Task: estimate the PBE0 result for ordered Zn0.5Cd0.5As2 [F222] (remark: doubtful: it includes the strain energy of another functional's geometry).
Answer: ΔE_mix vs. I4122 CdAs2 and I4122 ZnAs2 -2.262 meV atom⁻¹